Simulation summary

With r2SCAN meta-GGA, we obtain for Ni7Fe3 (space group C2/m, monoclinic) a min. Fe–1NN distance of 2.451 Å and a maximum distance from Fe to its first-shell neighbors of 2.613 Å.

Calculations on Ir8Fe3 (space group C2/m, monoclinic) with DFT (PBEsol) yield a min. Fe–1NN distance of 2.615 Å and a maximum distance from Fe to its first-shell neighbors of 2.681 Å.

With DFT (PBEsol), we obtain for Ni5Pd2Fe2 (space group C2/m, monoclinic) a min. Fe–1NN distance of 2.425 Å and a maximum distance from Fe to its first-shell neighbors of 2.692 Å.